Computed values

CrFeNi3 (C2/m) was studied in r2SCAN, where its resistivity–mean free path product along the worst axis equals 36.8 ×10⁻¹⁶ Ω m².